First-principles data

Formula & Space group & System & Method & Remark & Formation energy with Fermi level in mid gap [eV] \\
\hline
SrGa$_{2}$O$_{4}$ & P2$_{1}$/c & O$_{i}$ center, in the growth that favours it most & r2SCAN with HSE06 band edges & - & 2.30 \\
MgSn$_{2}$O$_{5}$ & Cmcm & N$_{O}$ center, site 8f at 0 0.31 0.06, in the growth that favours it most & r2SCAN with HSE06 band edges & - & 3.05 \\
ordered Mg$_{0.5}$Zn$_{0.5}$S & P$\bar{4}$m2 & F$_{S}$ center, in the growth that favours it most & r2SCAN with HSE06 band edges & - & 0.86 \\
P$_{2}$S$_{7}$ & P2$_{1}$/c & Cl$_{S}$ center, site 4e at 0.45 0.1 0.62, in the growth that favours it most & r2SCAN+rVV10 with HSE06 band edges & - & 1.11 \\
AgCu$_{2}$PSe$_{4}$ & I$\bar{4}$2m & N$_{Se}$ center, in the growth that favours it most & r2SCAN with HSE06 band edges & - & 1.95 \\
zircon-type ScAsO4 & I41/amd & As on Sc's site, in the growth that favours it most & r2SCAN with HSE06 band edges & further charges may be stable & 1.50 \\
rocksalt CaO & Fm$\bar{3}$m & Mg$_{Ca}$ center, in the growth that favours it most & r2SCAN with HSE06 band edges & - & 0.73 \\
Rb$_{2}$(OH)Br & P2$_{1}$/m & V$_{O}$ center, in the growth that favours it most & r2SCAN+rVV10 with HSE06 band edges & further charges may be stable & 0.33 \\